Simulation summary

Task: estimate the r²SCAN result for K3Pb2PaO6 in P-3m1.
Answer: effective mass of electrons 1.50 m₀

Task: estimate the r²SCAN result for Ba2InGaO5 in Cmc21.
Answer: effective mass of electrons 0.37 m₀

Q: What does HSE06+SOC give for palladinite (OPd)?
A: The effective mass of electrons is 1.40 m₀.

Q: What does r2SCAN+rVV10 give for BeRb2Te2 in #72?
A: The effective mass of electrons is 0.66 m₀.